Within transition-state theory on r2SCAN+rVV10, the reaction O-H* + MoO2Cl2 → O-MoO2Cl* + HCl at a full inhibitor layer of 2,2,6,6-tetramethyl-3,5-heptanedione (enol) (bound by Hthd + OH* → C11H19O2* + H2O; 1.4 per nm²), less one molecule per cell, on amorphous SiO₂ with 4.1 OH/nm² (1.45 nm² cell, gas at 10 Pa) (remark: not checked against measurements; one patch of a glass that a learned potential made; the slab has a lower form; with estimated vibrations) is found to have a log10 of the net rate per site in s⁻¹, ignoring competing reactions (250 °C) of 3.4, a log10 of the net rate per site in s⁻¹, ignoring competing reactions (400 °C) of 2.5 and a log10 of the net rate per site in s⁻¹, ignoring competing reactions (550 °C) of 1.9.
Within transition-state theory on optB88-vdW//r2SCAN+rVV10, the reaction RuO4 → RuO4* (in which the surface's Si-N bond parts) at a full inhibitor layer of butylamine (bound by BuNH2 → C4H11N*; 1.7 per nm²) on amorphous Si₃N₄ with 4.3 NH₂ and 4.3 NH per 100 Å² of surface (1.16 nm² cell, gas at 10 Pa) (remark: not checked against measurements; from a constrained structure, not a true saddle; its edge-sharing tetrahedra may be unusually reactive; one patch of a glass that a learned potential made; the adsorbed precursor is ionized, so this holds only at about one per cell; the final products' energy is unknown; the slab has a lower form; with estimated vibrations) is found to have a log10 of the net rate per site in s⁻¹, ignoring competing reactions (150 °C) of -39.7, a log10 of the net rate per site in s⁻¹, ignoring competing reactions (250 °C) of -29.9 and a log10 of the net rate per site in s⁻¹, ignoring competing reactions (350 °C) of -24.3.
The reaction [C4H7O]* + Ru(dmbd)(CO)3 → [C4H7O]Ru(dmbd)(CO)2* + CO (Ru(dmbd)(CO)3 = tricarbonyl(2,3-dimethylbutadiene)ruthenium) at a full inhibitor layer of butanal (bound by butanal → C4H7O* + ½ H2; 3.8 per nm²), less one molecule per cell, on clean Ru(0001) surface (1.57 nm² cell, gas at 10 Pa) was studied in transition-state theory on r2SCAN+rVV10 (remark: not checked against measurements; a spectator ligand has slipped on or left its metal; with estimated vibrations), where its log10 of the net rate per site in s⁻¹, ignoring competing reactions (150 °C) equals 0.0, its log10 of the net rate per site in s⁻¹, ignoring competing reactions (250 °C) equals -0.5 and its log10 of the net rate per site in s⁻¹, ignoring competing reactions (350 °C) equals -0.9.
Within transition-state theory on r2SCAN+rVV10, the reaction [C5H7O2]* + Mo(C6H6)2 → [C5H7O2]Mo(C6H6)* + C6H6 at a full inhibitor layer of acetylacetone (enol) (bound by Hacac → C5H7O2* + ½ H2; 2.7 per nm²) on bare W(110) (1.48 nm² cell, gas at 10 Pa) (remark: not checked against measurements; a spectator ligand has slipped on or left its metal; a structure isn't fully relaxed; from a constrained structure, not a true saddle; with estimated vibrations) is found to have a log10 of the net rate per site in s⁻¹, ignoring competing reactions (150 °C) of -18.3, a log10 of the net rate per site in s⁻¹, ignoring competing reactions (250 °C) of -15.1 and a log10 of the net rate per site in s⁻¹, ignoring competing reactions (350 °C) of -12.9.